First-principles data

ZrTi₅Sn₂O (zirconium titanium tin oxide) (space group Cm) by DFT-r2SCAN → mean distance between the Zr site and its first-shell neighbors 2.279 Å